Computed values

Ba2La2CoTe2O12 (space group R-3) / MACE-MPA-0 (machine-learned potential) / bulk modulus: 85 GPa
Ta3V3SiGe2 (space group P-62m) / DFT (PBEsol) / bulk modulus: 202 GPa
SrTaNO2 (space group I4cm) / DFT (PBEsol) / bulk modulus: 155 GPa
Y2Sc2BiTe3 (space group Cmmm) / DFT (r2SCAN) / bulk modulus: 63 GPa
Ba6PtS5 (space group C2/m) / DFT (PBEsol) / bulk modulus: 46 GPa
Mg2InRu3Co6C3 (space group C2/m) / PET-OMat-S (machine-learned potential) / bulk modulus: 191 GPa
Mg2Ag3PdZn2 (space group Fmmm) / DFT (PBEsol) / bulk modulus: 100 GPa
FeCo5Ni2 (space group I4/mmm) / DFT (PBEsol) / bulk modulus: 232 GPa
PbSnSSe (space group Cm) / PET-OMat-S (machine-learned potential) / bulk modulus: 34 GPa
BaGeP2 (space group I-42d) / SOGGA11 / bulk modulus: 44 GPa
VW3Rh8 (space group C2/m) / DFT (PBEsol) (remark: doubtful: it relaxed to a cell whose proportions differ from the given one's by over 8%) / bulk modulus: 285 GPa
RaSr3S4 (space group Cmmm) / DFT (PBEsol) / bulk modulus: 50 GPa